Calculated properties

BEEF-vdW run on FeSn2 (space group Fmmm, no. 69) finished: electronic density of states near the Fermi level (within about 0.4 eV) = 0.498 states/eV per atom, maximum atom-resolved spin moment = 1.740 Bohr magnetons [observed: FeSn2 (C16 (CuAl2 type), I4/mcm): ordered moment 1.64 μB (for Fe, 5 K)]